DFT results

We ran r2SCAN+rVV10 on the Br3CdRb (100) surface in Pnma, no. 62 (top layer Br, then Rb) and found that its occupied surface-state energy referenced to the valence band top is 0.67 eV and its azimuthally averaged tensile surface stress is 0.2 N/m.
We ran HSE on the C_Si-Ge_Si associate in beta-N4Si3 (remark: the host may rearrange around C_Si–Ge_Si(-4); some electrons of C_Si–Ge_Si(-4) may be the host's own; C_Si–Ge_Si(-4) may not be converged; C_Si(-4) can rearrange into a lower defect; some electrons of C_Si(-4) may be the host's own; C_Si(-4) may not be converged) and found that its pair binding energy for Fermi energy at the conduction band edge (isolated defects minus complex) is -1.15 eV.